First-principles data

At the r2SCAN level, CsRbZrCl6 (space group F-43m) shows an energy of mixing from Rb2ZrCl6 and Cs2ZrCl6 in the Fm-3m structure of 2.218 meV/atom.